Calculated properties

PBEsol with spin–orbit coupling + Landauer transport gives W at the Σ7 (321)[-111] symmetric tilt grain boundary in fcc Ir (substituting for Ir, 1.21 solute atoms per nm²) (remark: the same calculation in r2SCAN missed its lab check on pure metals' clean boundaries; the solute hardly binds there; the solute's site lies off the boundary plane; may not be converged) an additional specific resistance due to the solute of 0.069 fΩ m², a resistance-area product of 0.812 fΩ m², a mean electron reflectivity of 60.8 % and a Landauer–Büttiker conductance per unit area of 0.7490 ×10¹⁵ S/m².
optB88-vdW//rev-vdW-DF2 predicts that the reaction Si3H8* + Br* → SiH3SiH2SiH2* + HBr* on Sc/Si-terminated ScSi(010) (axes c < a < b) (remark: the same calculation in rev-vdW-DF2 missed its lab check; no saddle, and the path may rise further) has an activation energy along the proposed path, from separately adsorbed reactants of 2.91 eV.
hybrid DFT (HSE06) gives a substitutional C impurity at the O site (C$_\text{O}$) in monoclinic zirconia (on the O site with 3 Zr neighbours at a mean 2.09 Å, net spin 0 μB at charge +4 and 1 μB at charge +3) (remark: it has rearranged away from the named sites; such barriers missed their lab check, and real ones can be far lower) a Marcus barrier for electron capture in charge state +4 of 0.41 eV.
r2SCAN+rVV10 predicts that atomic N adsorbed on bare Si(111), with adatoms and rest atoms (2×2) (coverage 0.65 per nm²) has an E$_{def}$,surf of 0.51 eV, an interaction energy between the deformed adsorbate and the deformed surface of -5.69 eV, a nonlocal vdW term of the adsorption energy of -0.05 eV, a zero-point energy change upon adsorption (ΔZPE) of 0.10 eV and a maximum adsorbate vibrational wavenumber (harmonic approximation) of 962 cm^-1.
ωB97M-V/SMD//B3LYP-D4 gives the aqueous cleavage of the Ti-N bond of Ti(OOH)(OH)2-NHTi(OH)3 (a cluster model of titanium nitride in peroxide) by water (3 further explicit waters, in pure water, hydrolysis) (remark: this method missed its lab check; the metal has fewer neighbors than in many solids, so may react far more easily than its film; the metal may hold too few waters; ωB97M-V's barriers on metals are below measured ones; forms with a further bridge, which can be much lower, were left out) a maximum Gibbs energy rise from the reactants or any minimum to a later transition state at 25 °C of 26.4 kJ mol⁻¹ and a lg(k/s⁻¹) per bond from Eyring theory in pure H2O at 25 °C of 8.2.
RPBE on rescaled r2SCAN geometries predicts that an extra O atom in amorphous Ti60Ni40 (in one cell, at the most stable site, with nearby atoms Ti 1.99, Ti 2.07, Ti 2.07, Ti 2.11, Ti 2.14, Ti 2.19 Å away, without zero-point energy) (remark: not checked against measurements; a learned potential made the glass) has an absorption energy per atom at the most stable site relative to triplet-state O$_{2}$ gas of -5.02 eV.
r2SCAN+rVV10 predicts that a zero-bias junction of w-Al$_{0.67}$Sc$_{0.33}$N(0001) with Ti-terminated TiN(111) on both sides (8 cation planes thick, ordered alloy with zigzag chains of the rarer cation, rock-salt TiN strained to fit the film, abrupt single-domain model, with W in place of the metal of the electrode's first plane at its top interface, polarized toward the top interface) (remark: the same calculation in HSE06 missed its lab check; the electrode is strained by up to 5.6%; an electrode reconstructed) has a φ$_{Bn}$ at the interface where P points from the electrode into the film of 0.69 eV, an electron barrier height for polarization directed toward the interface of 1.45 eV, a Φ$_{p}$ (P pointing away from the interface) of 2.67 eV and a hole barrier Φ$_{h}$ at the interface with positive bound polarization charge of 1.91 eV.
HSE06 ΔSCF on r2SCAN geometries gives an O atom (neighbours Ga at 1.82 Å (which has 4 O), Zn at 1.97 Å (4 O), In at 2.19 Å (5 O)) in amorphous In-Ga-Zn oxide (In:Ga:Zn = 2:1:3) (defect-free, quenched sample 4) (remark: not checked against measurements; a learned potential made the glass) a core-electron binding energy shift ΔCEBE of O 1s from the O mean in the defect-free film of 0.06 eV.
r2SCAN ΔSCF on HSE06 geometries gives an Al atom (bonded to 4 O at 1.73 to 1.83 Å; 2.3 Å from the defect's centre; 2.1 Å into the amorphous Al2O3 from the interface at the Ga face (0001) of GaN) at an O vacancy with added 2 H (charge +4; 1.7 Å into the amorphous Al2O3 from the interface at the Ga face (0001) of GaN) in a stack of Al$_{2}$O$_{3}$/GaN(0001) stack (remark: atoms' shifts narrowly missed their lab check; one small model of the interface; the glass has partly ordered; includes a wider rearrangement of the stack; the passivant doesn't stay bonded at the defect; the frozen core made Al's shifts 12% off in test molecules) an E$_{B}$(Al 2p, with defect) − E$_{B}$(Al 2p, same atom without defect) of 2.14 eV.
DD-r2SCAN gives a substitutional C impurity at the As site neighboring a substitutional Sn impurity at the Ga site (C$_\text{As}$–Sn$_\text{Ga}$) in GaAs (gallium arsenide) (in its lowest form at each charge) a relaxation volume of the defect with charge 0 of -16.2 Å3, a dE_f/dε for biaxial strain in the (001) plane, tension positive, q = 0 of 87 meV/%, a dE_f/dε for uniaxial stress ∥ [110] (ε > 0 in tension, q = 0, min. over orientations) of 39 meV/% and a strain derivative of the defect formation energy for uniaxial stress along [110] (tensile strain positive), charge state 0, maximum over defect orientations of 46 meV/%.
rev-vdW-DF2 predicts that the loss of one H atom from adsorbed H$_{2}$O to the Mo(110) surface, leaving OH* and H*, at an iodine precoverage of 6.2 atoms per nm² (1.12 nm² cell) (remark: this method missed its lab check on clean surfaces' barriers; any barrier to entering the layer is left out) has a transition-state energy relative to the gas-phase reactant of 0.12 eV.
hybrid DFT (HSE06) gives a substitutional B impurity at the Mg site neighboring a substitutional Na impurity at the Mg site (B$_\text{Mg}$–Na$_\text{Mg}$) in MgO (magnesium oxide) (charge -1, spin 1/2, about Cs symmetry, nucleus: Mg with 6 O at 2.05 to 2.13 Å and 1 B at 2.53 Å, 2.53 Å from the atom with the most spin, mean of 2 alike) (remark: the isotropic part lacks core polarization) a ²⁵Mg principal hyperfine coupling constant of smallest magnitude of -4.13 MHz, a ²⁵Mg principal hyperfine coupling constant of intermediate magnitude of -4.21 MHz and a ²⁵Mg principal hyperfine coupling constant of largest magnitude of -4.59 MHz.